Calculated properties

r2SCAN gives the (31-2) surface of Y5GaTe4 [C2/m] a NH3 adsorption energy ΔE_ads in the molecular state from r2SCAN of -1.07 eV.
r2SCAN gives the (10-1) surface of NiSc6S5 [C2/m] a NH3 adsorption energy ΔE_ads in the molecular state from r2SCAN of -0.98 eV.
r2SCAN gives the (001) Li4SrO surface [P4/nmm] a NH3 adsorption energy ΔE_ads in the molecular state from r2SCAN of -0.52 eV.
r2SCAN gives the (10-110) Zr5C3N2 surface [R-3m] a NH3 adsorption energy ΔE_ads in the molecular state from r2SCAN of -0.84 eV.
r2SCAN gives the (10-11) surface of LiMoO3 [R3c] a NH3 adsorption energy ΔE_ads in the molecular state from r2SCAN of -1.05 eV.
r2SCAN gives the (101) CaNiAs surface [Pnma] a NH3 adsorption energy ΔE_ads in the molecular state from r2SCAN of -0.77 eV.
r2SCAN predicts that the (20-1) surface of ThCN [C2/m] has a NH3 adsorption energy ΔE_ads in the molecular state from r2SCAN of -0.76 eV.
r2SCAN gives the (10-14) surface of UZrC2 [R-3m] a NH3 adsorption energy ΔE_ads in the molecular state from r2SCAN of -0.71 eV.
r2SCAN gives the (010) surface of CrB-type NbB [Cmcm] a NH3 adsorption energy ΔE_ads in the molecular state from r2SCAN of -1.16 eV.
r2SCAN predicts that the (0001) CaCu5-type SrCu5 surface has a NH3 adsorption energy ΔE_ads in the molecular state from r2SCAN of -0.62 eV.
r2SCAN gives the (112) surface of ThAu2Al2 [P4/nmm] a NH3 adsorption energy ΔE_ads in the molecular state from r2SCAN of -1.22 eV.
r2SCAN gives the (001) Sr19In13 surface [P4/m] a NH3 adsorption energy ΔE_ads in the molecular state from r2SCAN of -0.75 eV.